crystal  space group  method  remark  result
Ta4C  I41/amd  HSE03+SOC  -  calculated band gap 0.00 eV
GaAl5Sb5As  Cm  PET-OMAD-S (machine-learned potential)  -  E_f -0.15 eV per atom
CsNa₂O₄Sb  I-42m  DFT-PBEsol  -  calculated band gap 2.52 eV
As₂EuMn₂  P-3m1  r2SCAN+SOC  not the ground state  average DOS within approximately ±0.2 eV of the Fermi level 0.988 states/eV per atom; maximum local spin moment 6.394 μ_B; largest orbital moment magnitude on any atom 0.340 μ_B